Calculated properties

[r²SCAN] V_O defect in amorphous InGaZnO4 with a low density of 5.24 g/cm³ (remark: a learned potential made the glass; not checked against measurements; the RPA puts such levels lower in energy): standard deviation over sites of the Fermi level at which charge states +2 and 0 have equal formation energy = 0.32 eV, std. dev. of ε(+2/0) across sites, each charge state taken after any hop to lower energy = 0.20 eV, site-to-site standard deviation of the ε(+2/0) charge-transition level, both charge states at the same site = 0.32 eV
[HISS] nitrogen substituting for oxygen in amorphous gallium zinc oxide with Ga:Zn = 1:5 (remark: a learned potential made the glass; not checked against measurements, and a related check on crystals missed; a single hole may be bound too weakly): standard deviation over sites of the Fermi level at which charge states +1 and 0 have equal formation energy = 0.58 eV, standard deviation over sites of the Fermi level at which charge states 0 and -1 have equal formation energy = 0.39 eV, width (standard deviation) of the distribution over sites of VBM-referenced (+1/0) transition levels = 0.60 eV, width (standard deviation) of the distribution over sites of VBM-referenced (0/-1) transition levels = 0.40 eV
[HSE] N on O's site in amorphous In-Ga-Zn oxide (In:Ga:Zn = 3:2:1) (remark: a learned potential made the glass; not checked against measurements, and a related check on crystals missed): standard deviation over sites of the Fermi level at which charge states +1 and -1 have equal formation energy = 0.26 eV, width (standard deviation) of the distribution over sites of VBM-referenced (+1/-1) transition levels = 0.26 eV
[HSE06 (relaxed in HSE06)] interstitial O in amorphous In-Ga oxide (In:Ga = 1:1) (remark: a learned potential made the glass; not checked against measurements, and a related check on crystals missed): standard deviation over sites of the Fermi level at which charge states 0 and -2 have equal formation energy = 0.18 eV, standard deviation over sites of the Fermi level at which charge states 0 and -1 have equal formation energy = 0.30 eV, standard deviation over sites of the Fermi level at which charge states -1 and -2 have equal formation energy = 0.28 eV, width (standard deviation) of the distribution over sites of VBM-referenced (0/-2) transition levels = 0.19 eV, width (standard deviation) of the distribution over sites of VBM-referenced (0/-1) transition levels = 0.28 eV, width (standard deviation) of the distribution over sites of VBM-referenced (-1/-2) transition levels = 0.32 eV
[HISS] amorphous indium gallium zinc oxide (In:Ga:Zn = 2:1:1 in atomic ratio) with interstitial oxygen (remark: a learned potential made the glass; not checked against measurements, and a related check on crystals missed): standard deviation over sites of the Fermi level at which charge states 0 and -2 have equal formation energy = 0.20 eV, width (standard deviation) of the distribution over sites of VBM-referenced (0/-2) transition levels = 0.18 eV
[HSE] amorphous indium gallium oxide (In:Ga = 1:5 in atomic ratio) with interstitial oxygen (remark: a learned potential made the glass; not checked against measurements, and a related check on crystals missed): standard deviation over sites of the Fermi level at which charge states 0 and -2 have equal formation energy = 0.22 eV, width (standard deviation) of the distribution over sites of VBM-referenced (0/-2) transition levels = 0.24 eV
[DD-PBE0] amorphous gallium zinc oxide (Ga:Zn = 5:1 in atomic ratio) with interstitial hydrogen (remark: a learned potential made the glass; not checked against measurements): RMS deviation of the transition level E(+1/-1) from its site average (only the hydride considered at q = -1) = 0.20 eV
[r²SCAN] substitutional N at the O site in a-InGaZnO with In:Ga:Zn = 5:1:3 (remark: a learned potential made the glass; not checked against measurements, and a related check on crystals missed; a single hole may be bound too weakly): standard deviation over sites of the Fermi level at which charge states +1 and 0 have equal formation energy = 0.29 eV, standard deviation over sites of the Fermi level at which charge states 0 and -1 have equal formation energy = 0.42 eV, width (standard deviation) of the distribution over sites of VBM-referenced (+1/0) transition levels = 0.24 eV, width (standard deviation) of the distribution over sites of VBM-referenced (0/-1) transition levels = 0.42 eV
[r²SCAN] amorphous indium gallium zinc oxide (In:Ga:Zn = 2:3:1 in atomic ratio) with interstitial oxygen (remark: a learned potential made the glass; not checked against measurements, and a related check on crystals missed): standard deviation over sites of the Fermi level at which charge states 0 and -2 have equal formation energy = 0.23 eV, width (standard deviation) of the distribution over sites of VBM-referenced (0/-2) transition levels = 0.25 eV
[r²SCAN] O-vacancy defect in an a-In-Ga-O film composition of In:Ga = 2:1 (atomic) (remark: a learned potential made the glass; not checked against measurements; the RPA puts such levels lower in energy; leaves out sites that trap nothing; some of its traps are shallow in r2SCAN, and may ionise in a larger cell): standard deviation over sites of the Fermi level at which charge states +2 and 0 have equal formation energy = 0.30 eV, std. dev. of ε(+2/0) across sites, each charge state taken after any hop to lower energy = 0.26 eV, site-to-site standard deviation of the ε(+2/0) charge-transition level, both charge states at the same site = 0.33 eV
[HISS] nitrogen substituting for oxygen in amorphous indium zinc oxide with In:Zn = 1:1 (remark: a learned potential made the glass; not checked against measurements, and a related check on crystals missed; a single hole may be bound too weakly): standard deviation over sites of the Fermi level at which charge states +1 and 0 have equal formation energy = 0.59 eV, standard deviation over sites of the Fermi level at which charge states 0 and -1 have equal formation energy = 0.32 eV, width (standard deviation) of the distribution over sites of VBM-referenced (+1/0) transition levels = 0.62 eV, width (standard deviation) of the distribution over sites of VBM-referenced (0/-1) transition levels = 0.36 eV
[r²SCAN] amorphous indium gallium zinc oxide (In:Ga:Zn = 2:1:2 in atomic ratio) with interstitial hydrogen (remark: a learned potential made the glass; not checked against measurements; the RPA puts such levels lower in energy; some of its traps are shallow in r2SCAN, and may ionise in a larger cell): standard deviation over sites of the Fermi level at which charge states +1 and -1 have equal formation energy = 0.22 eV, std. dev. of ε(+1/-1) across sites, each charge state taken after any hop to lower energy = 0.21 eV
[HSE] amorphous indium gallium zinc oxide (In:Ga:Zn = 3:1:1 in atomic ratio) with interstitial hydrogen (remark: a learned potential made the glass; not checked against measurements; the RPA puts such levels lower in energy): RMS deviation of the transition level E(+1/-1) from its site average (only the hydride considered at q = -1) = 0.16 eV
[DD-PBE0] amorphous indium zinc oxide (In:Zn = 1:2 in atomic ratio) with interstitial hydrogen (remark: a learned potential made the glass; not checked against measurements; some of its traps are shallow in r2SCAN, and may ionise in a larger cell): standard deviation over sites of the Fermi level at which charge states +1 and -1 have equal formation energy = 0.22 eV, std. dev. of ε(+1/-1) across sites, each charge state taken after any hop to lower energy = 0.21 eV, RMS deviation of the transition level E(+1/-1) from its site average (only the hydride considered at q = -1) = 0.19 eV
[HSE] amorphous indium gallium zinc oxide (In:Ga:Zn = 2:2:1 in atomic ratio) with interstitial hydrogen (remark: a learned potential made the glass; not checked against measurements; the RPA puts such levels lower in energy): RMS deviation of the transition level E(+1/-1) from its site average (only the hydride considered at q = -1) = 0.24 eV
[HISS] amorphous indium gallium zinc oxide (In:Ga:Zn = 5:1:6 in atomic ratio) with interstitial hydrogen (remark: a learned potential made the glass; not checked against measurements): RMS deviation of the transition level E(+1/-1) from its site average (only the hydride considered at q = -1) = 0.18 eV
[DD-PBE0] nitrogen substituting for oxygen in amorphous indium zinc oxide with In:Zn = 1:5 (remark: a learned potential made the glass; not checked against measurements, and a related check on crystals missed; a single hole may be bound too weakly): standard deviation over sites of the Fermi level at which charge states +1 and 0 have equal formation energy = 0.33 eV, standard deviation over sites of the Fermi level at which charge states 0 and -1 have equal formation energy = 0.15 eV, width (standard deviation) of the distribution over sites of VBM-referenced (+1/0) transition levels = 0.35 eV, width (standard deviation) of the distribution over sites of VBM-referenced (0/-1) transition levels = 0.17 eV
[DD-PBE0] substitutional N at the O site in a-InGaZnO with In:Ga:Zn = 1:1:4 (remark: a learned potential made the glass; not checked against measurements, and a related check on crystals missed; a single hole may be bound too weakly): standard deviation over sites of the Fermi level at which charge states +1 and 0 have equal formation energy = 0.39 eV, standard deviation over sites of the Fermi level at which charge states 0 and -1 have equal formation energy = 0.33 eV, width (standard deviation) of the distribution over sites of VBM-referenced (+1/0) transition levels = 0.37 eV, width (standard deviation) of the distribution over sites of VBM-referenced (0/-1) transition levels = 0.34 eV
[HSE06 (relaxed in HSE06)] hydrogen-occupied oxygen vacancy (one H) in a-In-Ga-Zn-O, metal atomic ratio In:Ga:Zn = 2:1:3 (remark: a learned potential made the glass; not checked against measurements; the RPA puts such levels lower in energy; leaves out sites that trap nothing; some of its traps are shallow in r2SCAN, and may ionise in a larger cell): standard deviation over sites of the Fermi level at which charge states +1 and -1 have equal formation energy = 0.27 eV
[DD-PBE0] Cl on O's site in amorphous In-Zn oxide (In:Zn = 5:1) (remark: a learned potential made the glass; not checked against measurements; some sites trap no further electrons; some of its traps are shallow in r2SCAN, and may ionise in a larger cell): standard deviation over sites of the Fermi level at which charge states +1 and -1 have equal formation energy = 0.23 eV
[DD-PBE0] an O vacancy holding one H in amorphous In-Ga-Zn oxide (In:Ga:Zn = 10:1:1) (remark: a learned potential made the glass; not checked against measurements; leaves out sites that trap nothing; some of its traps are shallow in r2SCAN, and may ionise in a larger cell): standard deviation over sites of the Fermi level at which charge states +1 and -1 have equal formation energy = 0.35 eV, std. dev. of ε(+1/-1) across sites, each charge state taken after any hop to lower energy = 0.31 eV
[DD-PBE0] N_O in a-Ga2O3 (remark: a learned potential made the glass; not checked against measurements, and a related check on crystals missed; a single hole may be bound too weakly): standard deviation over sites of the Fermi level at which charge states +1 and 0 have equal formation energy = 0.52 eV, standard deviation over sites of the Fermi level at which charge states 0 and -1 have equal formation energy = 0.20 eV, width (standard deviation) of the distribution over sites of VBM-referenced (+1/0) transition levels = 0.54 eV, width (standard deviation) of the distribution over sites of VBM-referenced (0/-1) transition levels = 0.22 eV
[HISS] interstitial H in amorphous Ga-Zn oxide (Ga:Zn = 1:1) (remark: a learned potential made the glass; not checked against measurements): RMS deviation of the transition level E(+1/-1) from its site average (only the hydride considered at q = -1) = 0.20 eV
[HSE06 (relaxed in HSE06)] amorphous In2O3 containing an O_i defect (remark: a learned potential made the glass; not checked against measurements, and a related check on crystals missed): standard deviation over sites of the Fermi level at which charge states 0 and -2 have equal formation energy = 0.28 eV, standard deviation over sites of the Fermi level at which charge states 0 and -1 have equal formation energy = 0.38 eV, standard deviation over sites of the Fermi level at which charge states -1 and -2 have equal formation energy = 0.22 eV, width (standard deviation) of the distribution over sites of VBM-referenced (0/-2) transition levels = 0.32 eV, width (standard deviation) of the distribution over sites of VBM-referenced (0/-1) transition levels = 0.41 eV, width (standard deviation) of the distribution over sites of VBM-referenced (-1/-2) transition levels = 0.26 eV
[r²SCAN] amorphous indium gallium zinc oxide (In:Ga:Zn = 1:3:6 in atomic ratio) with interstitial hydrogen (remark: a learned potential made the glass; not checked against measurements; the RPA puts such levels lower in energy): RMS deviation of the transition level E(+1/-1) from its site average (only the hydride considered at q = -1) = 0.18 eV
[r²SCAN] H at an O vacancy site in amorphous Ga Zn oxide with Ga and Zn in the atomic ratio 2:1 (remark: a learned potential made the glass; not checked against measurements; the RPA puts such levels lower in energy; some of its traps are shallow in r2SCAN, and may ionise in a larger cell): standard deviation over sites of the Fermi level at which charge states +1 and -1 have equal formation energy = 0.26 eV, std. dev. of ε(+1/-1) across sites, each charge state taken after any hop to lower energy = 0.24 eV
[HISS] substitutional Cl at the O site in a-InGaZnO with In:Ga:Zn = 4:2:3 (remark: a learned potential made the glass; not checked against measurements; some of its traps are shallow in r2SCAN, and may ionise in a larger cell): standard deviation over sites of the Fermi level at which charge states +1 and -1 have equal formation energy = 0.25 eV
[HSE] substitutional F at the O site in a-InGaZnO with In:Ga:Zn = 3:1:2 (remark: a learned potential made the glass; not checked against measurements; some sites trap no further electrons; some of its traps are shallow in r2SCAN, and may ionise in a larger cell): standard deviation over sites of the Fermi level at which charge states +1 and -1 have equal formation energy = 0.32 eV
[HISS] an O vacancy in amorphous In-Zn oxide (In:Zn = 2:1) (remark: a learned potential made the glass; not checked against measurements; leaves out sites that trap nothing; some of its traps are shallow in r2SCAN, and may ionise in a larger cell): standard deviation over sites of the Fermi level at which charge states +2 and 0 have equal formation energy = 0.37 eV, std. dev. of ε(+2/0) across sites, each charge state taken after any hop to lower energy = 0.37 eV, site-to-site standard deviation of the ε(+2/0) charge-transition level, both charge states at the same site = 0.42 eV
[DD-PBE0] hydrogen-occupied oxygen vacancy (one H) in a-In-Ga-Zn-O, metal atomic ratio In:Ga:Zn = 1:1:2 (remark: a learned potential made the glass; not checked against measurements; some of its traps are shallow in r2SCAN, and may ionise in a larger cell): standard deviation over sites of the Fermi level at which charge states +1 and -1 have equal formation energy = 0.26 eV, std. dev. of ε(+1/-1) across sites, each charge state taken after any hop to lower energy = 0.29 eV
[HSE06 (relaxed in HSE06)] nitrogen substituting for oxygen in amorphous indium zinc oxide with In:Zn = 1:3 (remark: a learned potential made the glass; not checked against measurements, and a related check on crystals missed): standard deviation over sites of the Fermi level at which charge states +1 and -1 have equal formation energy = 0.32 eV, standard deviation over sites of the Fermi level at which charge states +1 and 0 have equal formation energy = 0.42 eV, standard deviation over sites of the Fermi level at which charge states 0 and -1 have equal formation energy = 0.28 eV, width (standard deviation) of the distribution over sites of VBM-referenced (+1/-1) transition levels = 0.33 eV, width (standard deviation) of the distribution over sites of VBM-referenced (+1/0) transition levels = 0.43 eV, width (standard deviation) of the distribution over sites of VBM-referenced (0/-1) transition levels = 0.29 eV